First-principles data

1. GaN, Sc-N pair (Sc<sub>Ga</sub>–N<sub>i</sub>), defect charge -1, C1 point symmetry: HSE06 at r2SCAN's lattice (remark: the structure may be metastable in r2SCAN) length of the defect's N-N bond 1.437 Å